DFT results

compound	case	method	remark	ΔE_seg,FS from substitutional bulk Cu, minimum-energy site on either fracture surface, negative if bound [eV]
tungsten solute at the Σ11[1-10](113) symmetrical tilt grain boundary in face-centered cubic copper	one solute atom per 0.85 nm²	r2SCAN	not checked against measurements	-0.27